First-principles data

(301) BaNH surface (Ibam) by r2SCAN+rVV10 → E_surf 0.5 J/m²